DFT results

barium hafnium arsenide BaHfAs2 (space group P63/mmc), (11-20) surface plane, 4.0 Å thick by HSE06 → calculated direct gap E_g,dir 1.566 eV
RhNi3 (space group Pm-3m), (111) surface, 6.2 Å film by HSEsol (remark: doubtful) → work function φ 4.40 eV
(0 0 1)-oriented intermetallic CaIrGa4 surface (space group Pmma), 6.9 Å thick by HSE06 (remark: doubtful: it includes the strain energy of another functional's geometry) → specific surface energy 1.11 J m⁻²
Cs4LiAg3Ti2Te8 (space group C2) by HSE06 (remark: doubtful: it includes the strain energy of another functional's geometry) → ΔH_mix relative to Cs2Li2TiTe4 (C222) and Cs2Ag2TiTe4 (C222) -0.197 meV/atom
yttrium copper tin sulfide Y3CuSnS7 (space group P63) by HSE06 → calculated max. energy gap near E_F 2.600 eV, calculated gap between the highest occupied and lowest unoccupied levels 2.600 eV
RbZn2BO3Br2 (space group R32), Ga substituting for Zn, 1 in 8 by r2SCAN+D3(BJ)-ATM (remark: doubtful: the result may have an error that comes from the set-up or the analysis) → highest spin magnetic moment among all atomic sites 0.202 μB
(1 0 0)-oriented intermetallic MoRh2Co surface (space group I4/mmm), 5.6 Å thick by r2SCAN+rVV10 → work function φ 4.78 eV
calcium niobium nitride Ca2NbN3 (space group Cmc21) by GGA-PBEsol → B_0 94 GPa
hafnium zirconium carbide HfZrC (space group P3m1), substitutional O impurity at the C site, 1 out of 9 by LDA (remark: doubtful: it includes the strain energy of another functional's geometry) → ΔE_sub -4.13 eV
HgZn3S3Se (space group P3m1), Au substituting for Zn (site 6 of 6), 1 in 18 by N12 (remark: doubtful: the moment doesn't fit the electron count, so bands are partly filled on this k-mesh) → net spin magnetic moment per cell 0.577 μB, highest spin magnetic moment among all atomic sites 0.147 μB
RbO4I (space group I41/a), (001) surface, 9.7 Å film by BLYP → ionization potential 7.58 eV
intermetallic PtAg3 (space group Pm-3m), substitutional Au impurity at the Pt site, 1 out of 8 by r²SCAN → ΔE_sub -0.29 eV
Ca2AlBiO6 (space group P21/c), (010) surface, 8.4 Å film by HSE06 → ionization potential 6.76 eV
Ba2GaBi5 (space group I4mm), Al substituting for Ga, 1 in 4 by SG4 (remark: doubtful) → average DOS within approximately ±0.4 eV of the Fermi level 0.504 states/eV per atom
Na2AgAsS4 (space group I-4), neutral S-on-Ag antisite, 32-atom cell, from the pure elements by GGA-PBEsol → energy of formation 1.11 eV
6H-BaRuO3 (space group P63/mmc), S substituting for O (site 2 of 2), 1 in 18 by r2SCAN+D3(BJ)-ATM → ΔE_sub 3.07 eV